Simulation summary

1. Mg4La4BiSb3O2 [Amm2]: r2SCAN meta-GGA mean interatomic distance between bismuth and its 9 nearest neighbouring atoms 3.199 Å